Simulation summary

formula & symmetry & functional & result \\
\hline
In2CrTiF8 & P-1 & r2SCAN+U+rVV10 & hole effective mass along c 0.85 m₀; effective mass of holes at 2° to the a-axis 2.8 m₀ \\
K₂PbCeBr₈ & P2/m, no. 10 & r2SCAN+rVV10 & cerium 4f occupation number per atom 1.0; band center ε_4f − E_VBM of occupied Ce states -1.62 eV; bromine 4p occupation number per atom 5.4; band center ε_4p − E_VBM of occupied Br states -1.74 eV \\
Y₄PtTe₂Se & P2/m, no. 10 & r2SCAN+rVV10 & mean atomic volume 27 Å³/atom \\
La₄PtAsS₂ & P2/m, no. 10 & r2SCAN+rVV10 & optical dielectric constant (real part, 633 nm) 3.5; optical dielectric constant (imaginary part, 633 nm) 3.7 \\
Mg5NiPd2In2 & P4/mbm & r²SCAN & ħω_p 5.35 eV; Fermi velocity vF (rms) 8.19 ×10⁵ m/s; ρ·λ 15.0 ×10⁻¹⁶ Ω m²; smallest intraband plasma frequency 5.31 eV; Drude plasma energy (maximum over directions) 5.37 eV; best-axis ρλ 14.1 ×10⁻¹⁶ Ω m² \\
VFeRu & P-3m1, no. 164 & r²SCAN & ħω_p 4.09 eV; Fermi velocity vF (rms) 4.01 ×10⁵ m/s; ρ·λ 12.4 ×10⁻¹⁶ Ω m²; smallest intraband plasma frequency 3.98 eV; Drude plasma energy (maximum over directions) 4.30 eV; best-axis ρλ 11.2 ×10⁻¹⁶ Ω m² \\
AcI2Br & Cmcm & r2SCAN+rVV10 & band center ε_4p − E_VBM of occupied Br states -1.94 eV \\
La₂MgAu₃Sn₄ & P-4m2, no. 115 & r²SCAN & La 5d contribution to N(EF) in states per eV per La atom 0.63; La 4f contribution to N(EF) in states per eV per La atom 0.10; Au 5d contribution to N(EF) in states per eV per Au atom 0.098; Sn 5s contribution to N(EF) in states per eV per Sn atom 0.057; Sn 5p contribution to N(EF) in states per eV per Sn atom 0.29 \\
Rb₃ScU₂S₆ & C2/m, no. 12 & r2SCAN+rVV10 & net spin moment 0.5 μB per atom \\
AgIn₃Sn₂S₈ & R3m, no. 160 & r²SCAN & onset of interband transitions 0.85 eV; solar absorptance of an opaque sample 73 %; daylight transmittance of a 10 nm film 67 %; width of the photon-energy range with hyperbolic dispersion 0.00 eV; mean interband ε″ (800–2500 nm) 3.1 \\
Ca₄FeO₅ & C2/m, no. 12 & r2SCAN+U & pressure derivative of the band gap -25.1 meV/GPa; calculated slope of Eg versus the natural logarithm of volume 3.06 eV; calculated rate of change of the minimum vertical gap with the natural logarithm of volume 3.06 eV; logarithmic volume derivative of the magnetic moment 0.01; bulk modulus B 122 GPa \\
Cu2AuGaSe4 & I-42m & r²SCAN & formation enthalpy -0.3 eV atom⁻¹ \\
Cu₂O(PO₄) & Pnnm, no. 58 & r²SCAN & E above hull 38 meV/atom; crystal binding energy relative to isolated atoms 4.59 eV atom⁻¹; ρ_calc 4.12 g cm⁻³ \\
Ba₂Ca₂Mg₁₅ & R-3m, no. 166 & r²SCAN & volume-normalised absorption cross-section of a small spherical particle in water over 400–700 nm 20 μm²/μm³; volume-normalised absorption cross-section of a small spherical particle in water over 700–1350 nm 3.0 μm²/μm³ \\
Ba₃TiP₃ & Cmce, no. 64 & r2SCAN+rVV10 & saturation magnetization 0.042 T; Fermi-level spin polarization 10 % \\
HfZrTiNi₂Pd₂As₄ & Pm, no. 6 & r²SCAN & mean net atomic charge of Hf from Bader analysis 1.72 e; mean net atomic charge of Zr from Bader analysis 1.70 e; mean net atomic charge of Ti from Bader analysis 1.44 e; mean net atomic charge of Ni from Bader analysis -0.19 e; mean net atomic charge of Pd from Bader analysis -0.48 e; mean net atomic charge of As from Bader analysis -0.88 e \\
CaNi₂B & P6₂22, no. 180 & r²SCAN & principal component of the electric field gradient at the calcium site -1.43 ×10²¹ V/m²; EFG asymmetry (Ca) 0.14; abs(CQ) for Ca 1.41 MHz; highest nuclear quadrupole resonance frequency of calcium 0.302 MHz; principal component of the electric field gradient at the nickel site -3.09 ×10²¹ V/m²; EFG asymmetry (Ni) 0.15 \\
Sc₅Pt₂Sb & I4/mcm, no. 140 & r²SCAN & scandium 3d occupation number per atom 1.8; EF-referenced center of mass of the occupied Sc 3d partial DOS -1.99 eV; platinum 5d occupation number per atom 9.0; EF-referenced center of mass of the occupied Pt 5d partial DOS -3.94 eV; antimony 5s occupation number per atom 1.6; EF-referenced center of mass of the occupied Sb 5s partial DOS -10.14 eV \\
InOF & Fddd, no. 70 & r²SCAN & average electron effective mass 0.27 m₀ \\
NaUZrSe₄ & Imma, no. 74 & r2SCAN+rVV10 & U 6d contribution to N(EF) in states per eV per U atom 0.085; U 5f contribution to N(EF) in states per eV per U atom 0.89; Zr 4d contribution to N(EF) in states per eV per Zr atom 0.52; Se 4p contribution to N(EF) in states per eV per Se atom 0.049 \\
C₆H₁₄O₉ & C2/c, no. 15 & r2SCAN+rVV10 & B/G ratio 2.19; P-wave velocity VP 4.35 km/s; transverse speed of sound 2.32 km/s; mean sound velocity vm 2.59 km/s; T_Debye 389 K; minimum lattice thermal conductivity κ_min 1.3 W m-1 K-1 \\
Cr₂Ni₃Rh₃ & Pmmm, no. 47 & r²SCAN & volume-normalised absorption cross-section of a small spherical particle in water over 400–700 nm 8.0 μm²/μm³; volume-normalised absorption cross-section of a small spherical particle in water over 700–1350 nm 3.5 μm²/μm³ \\
C₇H₇ClN₄ & P2₁/c, no. 14 & r2SCAN+rVV10 & mean atomic volume 11 Å³/atom \\
Zr₂Co₃Ge₄ & Cmce, no. 64 & r²SCAN & average atomic basin volume of zirconium from Bader analysis 13.8 Å3; average atomic basin volume of cobalt from Bader analysis 12.7 Å3; average atomic basin volume of germanium from Bader analysis 16.2 Å3 \\